DFT-LDA run on W4MoC5 in Cm finished: calculated band gap = 0.0 eV
SevenNet-0 (machine-learned potential) run on InGaAlAs3 in P3m1, -0.75% strain applied along the [11-20] axis finished: volume = 25 Å³/atom
PET-OMat-S (machine-learned potential) run on Ni3SO6 in R3 finished: lowest optical phonon at the zone centre (negative if imaginary) = 153.9 cm⁻¹
DFT (PBE) run on Nb2MoCo9 in P63mc finished: lattice constant a = 4.703 Å, lattice constant c = 15.40 Å